| Formula | Symmetry | Functional | Result |
|---|---|---|---|
| ScRh6Sb4 | P-6m2 | DFT-r2SCAN | 3d-projected local density of states at the Fermi level per eV per scandium atom 0.81; 4d-projected local density of states at the Fermi level per eV per rhodium atom 0.63; 5s-projected local density of states at the Fermi level per eV per antimony atom 0.020; 5p-projected local density of states at the Fermi level per eV per antimony atom 0.27 |
| SrNi3B | Imma | DFT-r2SCAN | 4d-projected local density of states at the Fermi level per eV per strontium atom 0.19; 3d-projected local density of states at the Fermi level per eV per nickel atom 0.42; 2p-projected local density of states at the Fermi level per eV per boron atom 0.22 |
| Mn2Co2Ir2AlSi | P-4m2 | DFT-r2SCAN | 3d-projected local density of states at the Fermi level per eV per manganese atom 0.45; 3d-projected local density of states at the Fermi level per eV per cobalt atom 0.29; 5d-projected local density of states at the Fermi level per eV per iridium atom 0.34; 3p-projected local density of states at the Fermi level per eV per aluminum atom 0.12; 3p-projected local density of states at the Fermi level per eV per silicon atom 0.10 |
| YSc2S | R3m | DFT-r2SCAN | 4d-projected local density of states at the Fermi level per eV per yttrium atom 0.44; 3d-projected local density of states at the Fermi level per eV per scandium atom 0.53; 3p-projected local density of states at the Fermi level per eV per sulfur atom 0.034 |
| Nb2Ni3Al | P63/mmc | DFT-r2SCAN | 4d-projected local density of states at the Fermi level per eV per niobium atom 1.31; 3d-projected local density of states at the Fermi level per eV per nickel atom 0.73; 3p-projected local density of states at the Fermi level per eV per aluminum atom 0.35 |
| Y3Pt2Zn9 | Immm | DFT-r2SCAN | 4d-projected local density of states at the Fermi level per eV per yttrium atom 0.95; 5d-projected local density of states at the Fermi level per eV per platinum atom 0.17; 3d-projected local density of states at the Fermi level per eV per zinc atom 0.010 |
| Li5SnAs3 | C2/c | DFT-r2SCAN | 5s-projected local density of states at the Fermi level per eV per tin atom 0.052; 5p-projected local density of states at the Fermi level per eV per tin atom 0.058; 4s-projected local density of states at the Fermi level per eV per arsenic atom 0.006; 4p-projected local density of states at the Fermi level per eV per arsenic atom 0.25 |
| La2Ni3Ru | R-3m | DFT-r2SCAN | 5d-projected local density of states at the Fermi level per eV per lanthanum atom 0.43; 4f-projected local density of states at the Fermi level per eV per lanthanum atom 0.056; 3d-projected local density of states at the Fermi level per eV per nickel atom 0.55; 4d-projected local density of states at the Fermi level per eV per ruthenium atom 0.63 |
| Au8Al2Si | Immm | DFT-r2SCAN | 5d-projected local density of states at the Fermi level per eV per gold atom 0.089; 3p-projected local density of states at the Fermi level per eV per aluminum atom 0.37; 3p-projected local density of states at the Fermi level per eV per silicon atom 0.42 |
| YGeSe | I4/mmm | DFT-r2SCAN | 4d-projected local density of states at the Fermi level per eV per yttrium atom 0.38; 4s-projected local density of states at the Fermi level per eV per germanium atom 0.035; 4p-projected local density of states at the Fermi level per eV per germanium atom 0.48; 4p-projected local density of states at the Fermi level per eV per selenium atom 0.078 |
| Mg2TiZn3 | P4/mmm | DFT-r2SCAN | 3d-projected local density of states at the Fermi level per eV per titanium atom 1.34; 3d-projected local density of states at the Fermi level per eV per zinc atom 0.009 |
| Mg3Au4Al4 | Immm | DFT-r2SCAN | 5d-projected local density of states at the Fermi level per eV per gold atom 0.061; 3p-projected local density of states at the Fermi level per eV per aluminum atom 0.43 |
| Rb2PaO4 | I4/mmm | DFT-r2SCAN | 6d-projected local density of states at the Fermi level per eV per protactinium atom 0.009; 5f-projected local density of states at the Fermi level per eV per protactinium atom 0.22; 2p-projected local density of states at the Fermi level per eV per oxygen atom 0.30 |
| NiPtGe2 | Pmc21 | DFT-r2SCAN | 3d-projected local density of states at the Fermi level per eV per nickel atom 0.35; 5d-projected local density of states at the Fermi level per eV per platinum atom 0.19; 4s-projected local density of states at the Fermi level per eV per germanium atom 0.064; 4p-projected local density of states at the Fermi level per eV per germanium atom 0.18 |
| MnCo2Ni8 | C2/m | DFT-r2SCAN | 3d-projected local density of states at the Fermi level per eV per manganese atom 0.26; 3d-projected local density of states at the Fermi level per eV per cobalt atom 0.89; 3d-projected local density of states at the Fermi level per eV per nickel atom 0.70 |
| Ti6Mn5In | Immm | DFT-r2SCAN | 3d-projected local density of states at the Fermi level per eV per titanium atom 0.92; 3d-projected local density of states at the Fermi level per eV per manganese atom 0.77; 5s-projected local density of states at the Fermi level per eV per indium atom 0.037; 5p-projected local density of states at the Fermi level per eV per indium atom 0.40 |
| CrRh2O6 | P42/mnm | DFT-r2SCAN | 3d-projected local density of states at the Fermi level per eV per chromium atom 0.23; 4d-projected local density of states at the Fermi level per eV per rhodium atom 0.42; 2p-projected local density of states at the Fermi level per eV per oxygen atom 0.17 |
| MgNiZn3 | P1 | DFT-r2SCAN | 3d-projected local density of states at the Fermi level per eV per nickel atom 0.42; 3d-projected local density of states at the Fermi level per eV per zinc atom 0.006 |
| MgHf4S8 | C2/m | DFT-r2SCAN | 5d-projected local density of states at the Fermi level per eV per hafnium atom 0.79; 3p-projected local density of states at the Fermi level per eV per sulfur atom 0.098 |
| CuCrTaS4 | Imma | DFT-r2SCAN | 3d-projected local density of states at the Fermi level per eV per copper atom 0.063; 3d-projected local density of states at the Fermi level per eV per chromium atom 0.38; 5d-projected local density of states at the Fermi level per eV per tantalum atom 1.25; 3p-projected local density of states at the Fermi level per eV per sulfur atom 0.10 |
| La8CoNi2Rh | P2/m | DFT-r2SCAN | 5d-projected local density of states at the Fermi level per eV per lanthanum atom 0.83; 4f-projected local density of states at the Fermi level per eV per lanthanum atom 0.078; 3d-projected local density of states at the Fermi level per eV per cobalt atom 0.29; 3d-projected local density of states at the Fermi level per eV per nickel atom 0.19; 4d-projected local density of states at the Fermi level per eV per rhodium atom 0.14 |
| cubic PrH2 | - | DFT-r2SCAN | 5d-projected local density of states at the Fermi level per eV per praseodymium atom 0.71; 1s-projected local density of states at the Fermi level per eV per hydrogen atom 0.005 |
| Ti3GaC | Cmmm | DFT-r2SCAN | 3d-projected local density of states at the Fermi level per eV per titanium atom 0.81; 4s-projected local density of states at the Fermi level per eV per gallium atom 0.009; 4p-projected local density of states at the Fermi level per eV per gallium atom 0.064; 2p-projected local density of states at the Fermi level per eV per carbon atom 0.045 |
| Ti4Nb2Ga3C3 | C2/c | DFT-r2SCAN | 3d-projected local density of states at the Fermi level per eV per titanium atom 0.68; 4d-projected local density of states at the Fermi level per eV per niobium atom 0.60; 4s-projected local density of states at the Fermi level per eV per gallium atom 0.014; 4p-projected local density of states at the Fermi level per eV per gallium atom 0.12; 2p-projected local density of states at the Fermi level per eV per carbon atom 0.025 |
| La2Zn2InGa | P3m1 | DFT-r2SCAN | 5d-projected local density of states at the Fermi level per eV per lanthanum atom 0.16; 4f-projected local density of states at the Fermi level per eV per lanthanum atom 0.013; 3d-projected local density of states at the Fermi level per eV per zinc atom 0.003; 5s-projected local density of states at the Fermi level per eV per indium atom 0.001; 5p-projected local density of states at the Fermi level per eV per indium atom 0.078; 4s-projected local density of states at the Fermi level per eV per gallium atom 0.001 |
| ScMgNb | P4/nmm | DFT-r2SCAN | 3d-projected local density of states at the Fermi level per eV per scandium atom 0.77; 4d-projected local density of states at the Fermi level per eV per niobium atom 0.88 |
| InP2S6 | R3 | r2SCAN+rVV10 | 5s-projected local density of states at the Fermi level per eV per indium atom 0.004; 5p-projected local density of states at the Fermi level per eV per indium atom 0.020; 3p-projected local density of states at the Fermi level per eV per phosphorus atom 0.055; 3p-projected local density of states at the Fermi level per eV per sulfur atom 0.80 |
| Th5GeSe4 | Immm | r2SCAN+rVV10 | 6d-projected local density of states at the Fermi level per eV per thorium atom 0.69; 5f-projected local density of states at the Fermi level per eV per thorium atom 0.44; 4s-projected local density of states at the Fermi level per eV per germanium atom 0.002; 4p-projected local density of states at the Fermi level per eV per germanium atom 0.14; 4p-projected local density of states at the Fermi level per eV per selenium atom 0.045 |
| Ca3Pd8Pt | R-3m | DFT-r2SCAN | 3d-projected local density of states at the Fermi level per eV per calcium atom 0.12; 4d-projected local density of states at the Fermi level per eV per palladium atom 0.73; 5d-projected local density of states at the Fermi level per eV per platinum atom 0.97 |
| Mg2Ag3Ga8 | C2/m | DFT-r2SCAN | 4d-projected local density of states at the Fermi level per eV per silver atom 0.063; 4s-projected local density of states at the Fermi level per eV per gallium atom 0.094; 4p-projected local density of states at the Fermi level per eV per gallium atom 0.34 |
| Nb4C3S | P63/mmc | DFT-r2SCAN | 4d-projected local density of states at the Fermi level per eV per niobium atom 0.53; 2p-projected local density of states at the Fermi level per eV per carbon atom 0.097; 3p-projected local density of states at the Fermi level per eV per sulfur atom 0.18 |
| YTa2Co9 | R-3m | DFT-r2SCAN | 4d-projected local density of states at the Fermi level per eV per yttrium atom 0.54; 5d-projected local density of states at the Fermi level per eV per tantalum atom 0.93; 3d-projected local density of states at the Fermi level per eV per cobalt atom 1.07 |